First-principles data

Q: What does r2SCAN meta-GGA give for Rh7In3 [C2/m]?
A: The permittivity at 633 nm (ε1) is -12 and the permittivity at 633 nm (ε2) is 24.

Task: estimate the r2SCAN meta-GGA result for BaZn2 [C2/m].
Answer: permittivity at 633 nm (ε1) -6.3 and permittivity at 633 nm (ε2) 15

Task: estimate the r2SCAN meta-GGA result for SrCa2Pd6PtB2 [R-3m].
Answer: permittivity at 633 nm (ε1) -3.9 and permittivity at 633 nm (ε2) 17

Q: What does r2SCAN meta-GGA give for CaCoGa2 [R-3m]?
A: The permittivity at 633 nm (ε1) is -9.3 and the permittivity at 633 nm (ε2) is 12.

Task: estimate the r2SCAN meta-GGA result for La2Ir2Cu [Immm].
Answer: permittivity at 633 nm (ε1) 5.2 and permittivity at 633 nm (ε2) 20

Task: estimate the r2SCAN+rVV10 result for La7BiSb2N2 [I4/mmm].
Answer: permittivity at 633 nm (ε1) 3.7 and permittivity at 633 nm (ε2) 4.6

Task: estimate the r2SCAN meta-GGA result for Ba9Ge3N2 [P-3m1].
Answer: permittivity at 633 nm (ε1) 10 and permittivity at 633 nm (ε2) 13

Task: estimate the r2SCAN meta-GGA result for ErAgSn [P63mc].
Answer: permittivity at 633 nm (ε1) 15 and permittivity at 633 nm (ε2) 34

Q: What does r2SCAN meta-GGA give for Y5AsSe4 [Immm]?
A: The permittivity at 633 nm (ε1) is -2.5 and the permittivity at 633 nm (ε2) is 1.6.

Task: estimate the r2SCAN meta-GGA result for V3Mo [Fm-3m].
Answer: permittivity at 633 nm (ε1) 1.8 and permittivity at 633 nm (ε2) 27

Task: estimate the r2SCAN meta-GGA result for Mg3Ag8 [C2/m].
Answer: permittivity at 633 nm (ε1) -17 and permittivity at 633 nm (ε2) 2.8

Q: What does r2SCAN meta-GGA give for Zr3ZnN [Pm-3m]?
A: The permittivity at 633 nm (ε1) is 11 and the permittivity at 633 nm (ε2) is 24.

Task: estimate the r2SCAN meta-GGA result for CaZnGa [P-6m2].
Answer: permittivity at 633 nm (ε1) -9.3 and permittivity at 633 nm (ε2) 22

Task: estimate the r2SCAN meta-GGA result for PuSi2 [P6/mmm].
Answer: permittivity at 633 nm (ε1) -0.98 and permittivity at 633 nm (ε2) 31

Task: estimate the r2SCAN meta-GGA result for Pd5AlSn [P4/mmm].
Answer: permittivity at 633 nm (ε1) -7.8 and permittivity at 633 nm (ε2) 16

Task: estimate the r2SCAN meta-GGA result for Ir3Ga2Al [P4/mmm].
Answer: permittivity at 633 nm (ε1) 2.6 and permittivity at 633 nm (ε2) 17

Q: What does r2SCAN meta-GGA give for Pd2Be [I4/mmm]?
A: The permittivity at 633 nm (ε1) is -7.3 and the permittivity at 633 nm (ε2) is 16.

Task: estimate the r2SCAN meta-GGA result for Sc4SnAsTe2 [P2/m].
Answer: permittivity at 633 nm (ε1) 5.3 and permittivity at 633 nm (ε2) 11

Q: What does r2SCAN meta-GGA give for Sr2Ir5Ga4 [Fmmm]?
A: The permittivity at 633 nm (ε1) is -5.9 and the permittivity at 633 nm (ε2) is 12.

Task: estimate the r2SCAN meta-GGA result for Pd2SbTe2 [C2/m].
Answer: permittivity at 633 nm (ε1) -13 and permittivity at 633 nm (ε2) 21

Q: What does r2SCAN meta-GGA give for La3Pd2Pt2Ge4 [Immm]?
A: The permittivity at 633 nm (ε1) is 0.32 and the permittivity at 633 nm (ε2) is 9.9.

Q: What does r2SCAN+rVV10 give for La2IrTe [R-3m]?
A: The permittivity at 633 nm (ε1) is 15 and the permittivity at 633 nm (ε2) is 7.5.

Task: estimate the r2SCAN meta-GGA result for Sc4Pd5Au [C2/m].
Answer: permittivity at 633 nm (ε1) -1.3 and permittivity at 633 nm (ε2) 11

Task: estimate the r2SCAN meta-GGA result for NbAuZnAl [Pmmm].
Answer: permittivity at 633 nm (ε1) 5.3 and permittivity at 633 nm (ε2) 14